## HfV3B8 (space group P6/mmm)
WC results
density of states within about 0.4 eV of the Fermi energy: 0.353 states/eV per atom

## triclinic Cs2SeSO5 (space group P1, #1)
WC results
remark: doubtful: it includes the strain energy of another functional's geometry
energy of mixing ΔE_mix (reference states: Cs2Se2O5 and Cs2S2O5, both in space group P1): 0.010 meV atom⁻¹

## monoclinic CaGaAlSe2S2 (space group P21, #4)
HSE06 results
calculated minimum direct energy gap: 2.383 eV

## tetragonal RhIn2 (space group P4/mmm, #123)
SevenNet-0 (machine-learned potential) results
remark: without LO-TO splitting
highest optical phonon frequency at Γ: 180 cm^-1

## CuAgBi (space group P63mc), on the lattice of CuInBi
HSE06 results
remark: without LO-TO splitting
highest optical phonon frequency at Γ: 174 cm^-1

## Cs3RbAu2P2 (space group Pm), -1.5% biaxial strain in the (001) plane
PBEsol results
lowest zone-center optical phonon frequency (negative if imaginary): 37.57 cm^-1

## orthorhombic In2S2Te (space group Immm, #71), cell parameters taken from Lu2S2Te
r2SCAN results
average nearest-neighbor distance ⟨dNN⟩: 2.714 angstrom
In-site bond length averaged over the 6 nearest neighbours: 2.771 angstrom

## trigonal SnGe6C (space group P3m1, #156), +2.25% uniaxial deformation along [0001]
LDA results
volume: 21.0 Å³/atom

## InB3N2Sb2 (space group P-4m2)
MS0 results
density of states within about 0.2 eV of the Fermi energy: 0.098 states/eV per atom

## tetragonal Cd2ZnS2Te (space group I-4m2, #119)
LDA results
remark: doubtful
hole effective mass (harmonic mean over directions): 0.199 m_0

## rhombohedral Li2TlAsI6 (space group R-3, #148), ε = +2% along [0001], all other strain components zero
evGW0@r2SCAN results
calculated minimum direct energy gap: 3.400 eV

## tetragonal ordered Mg0.4Cd0.2Zn0.4S (space group I-4m2, #119), biaxial ε∥ = +3%, (001) plane
r2SCAN results
strain perpendicular to the (001) plane: -4.066 %

## BaCa3O4 (space group Cmmm)
r2SCAN+rVV10 results
volume: 15.5 Å³/atom

## tetragonal BiSbOS2 (space group P4/nmm, #129)
HSE06+D3(BJ) results
calculated energy band gap: 0.54 eV

## monoclinic TiAl (space group Cm, #8)
AM05 results
remark: doubtful: it includes the strain energy of another functional's geometry
enthalpy of formation: -0.32 eV per atom
expt.: TiAl (P4/mmm): formation enthalpy -72.8 kJ/mol (298 K)

## tetragonal ZnSc2Hf (space group P4/mmm, #123)
r2SCAN results
density of states within about 0.2 eV of the Fermi energy: 0.914 states/eV per atom
average Fermi velocity: 2.548 10⁵ m/s
direction-averaged Drude plasma frequency: 2.945 eV
unscreened plasma energy in the basal plane: 3.372 eV
unscreened plasma frequency along c: 1.812 eV
orientation-averaged ρλ product: 15.95 10⁻¹⁶ Ω m²